Simulation summary

formula, system, functional, remark, result
Nb(110) with a terrace Cl density of 4.9 per nm², "etch step *NbCl3 + *Cl → NbCl4(g) (the Nb is an adatom, and takes Cl from the terrace), 1.23 nm² cell", r2SCAN+rVV10, not checked against measurements, activation barrier 0.86 eV; reverse barrier (from the adsorbed products) 0.49 eV
otherwise clean Si(001)-2×1 in which one P atom sits in the nearest like top site that has no bond to the site, "reaction Cl* + H* → HCl(g) (recombinative desorption) at neighbouring atoms of two dimers in one row (Si-Cl and Si-H), 2.36 nm² cell", rev-vdW-DF2//r2SCAN+rVV10, r2SCAN+rVV10 missed its lab check on barriers; a lower path may exist; no saddle was found, activation barrier 2.43 eV
a-Si3N4 surface bearing 4.3 NH2 groups and 4.3 NH groups per nm², "reaction Mo(cht)(CO)3 → Mo(cht)(CO)2* + CO (Mo(cht)(CO)3 = tricarbonyl(cycloheptatriene)molybdenum), 1.16 nm² cell", rev-vdW-DF2//r2SCAN+rVV10, r2SCAN+rVV10 missed its lab check on barriers; its edge-sharing tetrahedra may be unusually reactive; one patch of a glass that a learned potential made; the slab has a lower form, activation barrier (from the adsorbed state) 1.52 eV; transition-state energy (relative to the separated reactants) 0.73 eV
bare bixbyite In2O3(111) surface, "ligand transfer O* + TiF4 → O-TiF3* + F*, which hands F to a top In atom (originally bonded to 5 O), 1.78 nm² cell", ωB97M-V//r2SCAN+rVV10, not checked against measurements; a higher saddle may lie on the way; the ligand ends on another atom, activation barrier (from the adsorbed state) 0.49 eV; transition-state energy (relative to the separated reactants) -1.45 eV; reverse barrier 0.12 eV
amorphous SiO2 surface with an OH density of 4.1 nm⁻², "reaction C2H2N3* + H2 → triazole + H* at a full inhibitor layer of 1,2,4-triazole (bound by triazole + OH* → C2H2N3* + H2O; 3.4 per nm²), 1.45 nm² cell", ωB97M-V//r2SCAN+rVV10, r2SCAN+rVV10 missed its lab check on layers' densities and losses; one patch of a glass that a learned potential made; the slab has a lower form, activation barrier (from the adsorbed state) 1.56 eV; transition-state energy (relative to the separated reactants) 1.47 eV; reaction energy (from the separated reactants to the adsorbed products) 0.01 eV; reaction energy (from the separated reactants to the separated products) 0.78 eV; desorption energy of the gaseous product 0.77 eV
hydroxyl-covered α-Al2O3(0001) surface bearing 15.3 bridging OH groups nm⁻², "reaction O-H* + AlBr3 → O-AlBr2* + HBr (first ligand exchange), 1.37 nm² cell", r2SCAN+rVV10, this method missed its lab check on barriers, "activation barrier (from the adsorbed state) 1.18 eV; transition-state energy (relative to the separated reactants) -1.80 eV; reverse barrier (from the adsorbed products) 0.35 eV; overall barrier (largest rise from any state to a later one, desorption included) 1.41 eV"
4H-SiC(0001) with one OH bonded to every surface silicon atom, "etch step (*C)3Si(OH) + HF(g) → (*C)2SiF(OH) + *CH (HF breaking the Si-C back bond), 0.98 nm² cell", HSE06-D3(BJ)//r2SCAN+rVV10, r2SCAN+rVV10 missed its lab check on barriers; on the hexagonally stacked one of this polytype's two terraces, activation barrier (from the adsorbed state) 3.58 eV; transition-state energy (relative to the separated reactants) 3.10 eV; reverse barrier 1.54 eV
otherwise clean Si0.25Ge0.75(001)-(2×1) coherently strained to Si (−3.0% strain), "reaction H* + H* → H2(g) (recombinative desorption) at neighbouring atoms of two dimers in one row (Si-H and Si-H), 2.36 nm² cell", RPBE//r2SCAN+rVV10, "r2SCAN+rVV10 missed its lab check on barriers; a state with two lone dangling bonds may have a lower, spin-polarized form; one random arrangement of the alloy", activation barrier 1.76 eV; reverse barrier (from the adsorbed products) 0.43 eV